ωB97M-V//ωB97X-D3(BJ) run on gaseous WF(NH2), name: amidofluorotungsten (remark: a ground state's spin is unsure) finished: change in the cation's energy on relaxing from the neutral's geometry = -0.17 eV, change in the anion's energy on relaxing from the neutral's geometry = -0.64 eV
GGA-PBEsol run on InP, point defect F_P, defect charge +2, F relaxes away from the ideal site finished: distance from F to In (the 2 nearest In among the neighbors of F and of its starting site) = 2.26 Å, distance from F to In (the 3rd to 4th nearest In among the neighbors of F and of its starting site) = 3.46 Å
ωB97M-V/SMD//B3LYP-D4 run on the aqueous cleavage of the Si-O bond of Si(OH)3-OSiH3 (a cluster model of SiO2) by F⁻, 1 further explicit water, etchant at 1 mol/L, associative path (remark: this method missed its lab check; the change with temperature is unreliable; with so few waters the separated reactants lie too high, so the etchant seems too reactive) finished: Gibbs energy barrier at 80 °C (largest rise from the reactants or any minimum reached first) = 40.6 kJ/mol, log10 of the Eyring rate per bond in s⁻¹ (80 °C, 1 mol/L of etchant) = 6.9
rev-vdW-DF2 run on CH₃CH₂CH₂C on the silicon-terminated (021) surface of C49-phase TiSi₂ (lattice parameters a < c < b) finished: net Bader charge on the adsorbate = -1.72 e, work function change on adsorption (one adsorbate per 1.36 nm²) = -0.32 eV, highest harmonic wavenumber of the adsorbate = 3013 cm-1
r²SCAN+rVV10 run on 4H-SiC(0001), with one H on each top Si atom, after adsorbing 2.0 O per nm², removal of one surface atom as SiO(g), cell area 0.98 nm² (remark: not checked against measurements; a rebuilt layer, which a real surface needn't reach; an upper bound; on the hexagonally stacked one of this polytype's two terraces) finished: removal energy (at the easiest site found, with any ligands taken from the surface) = 7.02 eV
dielectric-dependent r²SCAN hybrid on r²SCAN geometries run on BAs in F-43m, Lomer edge dislocation, Burgers vector 1/2⟨110⟩, line along ⟨110⟩, glide plane (001), core structure: 5/7 ring, dipole array with cores 16 Å apart (remark: the same calculation in HSE06 missed its lab check; the crystal between the cell's cores is strongly sheared) finished: highest filled level above the bulk valence band (over both cores, with a bulk gap of 1.9 eV) = 0.24 eV, lowest empty level above the bulk valence band (over both cores, with a bulk gap of 1.9 eV) = 1.36 eV
LAK + defect scattering theory run on Si₃W₅ in I4/mcm, substitutional Cl (Cl_Si) in the off-centre configuration, Si site with multiplicity 4 and Wyckoff letter a (remark: not checked against measurements; spin-orbit coupling would change it) finished: residual resistivity in the dilute limit (averaged over directions) = 39.9 μΩ cm per at.%
r²SCAN+rVV10 run on polar orthorhombic (Pca21) HfO2 with Ca on 3.12% of the cation sites and compensating vacancies on 1.56% of the O sites, (001) film at -2% biaxial strain, one quasi-random Hf31CaO63 cell (remark: not checked against measurements) finished: mean static permittivity (at fixed strain) = 19.5, static permittivity normal to the film (at fixed strain) = 21.0, mean optical permittivity = 4.69, static permittivity along the long axis a (at fixed strain) = 17.4, static permittivity along b (at fixed strain) = 20.1, static permittivity along the polar axis c (at fixed strain) = 21.0
CCSD(T)//PBE0-D3(BJ) run on gas-phase reaction ZnH(iBu) → ZnH2 + Me2C=CH2 (remark: not checked against measurements) finished: reaction enthalpy at 298 K = 100.8 kJ/mol
r²SCAN run on GaP, Alᵢ migration, path: the lowest for long-range travel, charge +1 (remark: a rival form or path lies close; not checked against measurements) finished: lowest principal value of the saddle's elastic dipole less the ground state's orientation average (positive if it expands the crystal) = -2.3 eV, middle principal value of the saddle's elastic dipole less the ground state's orientation average (positive if it expands the crystal) = -2.3 eV, highest principal value of the saddle's elastic dipole less the ground state's orientation average (positive if it expands the crystal) = 9.1 eV
r²SCAN run on Mo in Im3̄m, Nᵢ migration, highest-energy TS for 3D migration, N neighbors: 4 Mo finished: Bader charge of N = -1.41 e, Bader volume of N = 8.5 Å³
HSE06 on r²SCAN+rVV10 geometries run on tetragonal P42/nmc ZrO₂ co-doped with Sc on 12.5% of cation sites and F on 6.25% of anion sites, stress-free, Zr₂₈Sc₄O₆₀F₄ SQS supercell, one configuration (remark: not checked against measurements) finished: theoretical band gap (counting any defect levels) = 5.8 eV